DFT results

Task: estimate the r2SCAN result for CaGe2O5 (space group P-1).
Answer: energy separation ΔE to the next valence band 0.17 eV

Task: estimate the r2SCAN result for BiSc(BO3)2 (space group R-3).
Answer: energy separation ΔE to the next valence band 0.81 eV